DFT results

Gd4Na5Si4O16F [I-4, No. 82] | hybrid DFT (HSE06) | ion-clamped dielectric constant: 2.92 | refraction index: 1.71 | Δn: 0.010 | reflectivity below the band gap: 0.069 | electronic polarizability volume: 34.7 Å³ per formula unit